diffusion of the pair of substitutional Al and a vacancy on Co sites along the Σ11 (113)[1-10] symmetric tilt grain boundary in fluorite CoSi2 | RPBE (remark: not checked against measurements; the defect's lowest form includes an antisite, and might come apart) | segregation energy from the same defect in bulk CoSi2 (negative if bound) -1.76 eV